Calculated properties

InAg2ZnLa4 (space group R-3m); r2SCAN; ΔH_f -0.38 eV/atom
SnCuIn2 (space group Fm-3m), at a pressure of 4 GPa; rSCAN; density of states N(E) averaged over approximately E_F ± 0.2 eV 0.502 states/eV per atom
BiMnLiO (space group Pmma); LDA; magnetic moment 0.00 μB/atom
Sb2InSn (space group P4/mmm); LDA (remark: doubtful: the k-mesh, or the interpolation on it, may be too coarse); density of states N(E) averaged over approximately E_F ± 0.2 eV 0.565 states/eV per atom; Fermi velocity averaged over the Fermi surface 7.991 10⁵ m/s
HgCdMg2Te4 (space group I-4), -1.5% biaxial strain parallel to (001); GLLB-SC; electron band mass 0.16 m0
CrFe3 (space group Pm-3n); WC (remark: doubtful); magnetic moment 1.34 μB/atom
NaBaAgHfS4 (space group I-4); MACE-MPA-0 (machine-learned potential); volume per atom 26.6 Å3/atom
Cu2TiSe2Te (space group Imm2); r2SCAN; volume per atom 23.4 Å3/atom